DFT results

| compound | space group | system | theory | closest P-Al contact [Å] | closest P-Rh contact [Å] | d(P–V_Al) with the vacancy at the nearest ideal Al site [Å] | P jump distance [Å] |
|---|---|---|---|---|---|---|---|
| rhodium aluminide (RhAl) | Pm-3m | interstitial P diffusion, at the highest saddle for diffusion in three dimensions, P next to 3 Al and 2 Rh, host Al displaced off the lattice sites | r²SCAN | 2.08 | 2.12 | 1.37 | 1.38 |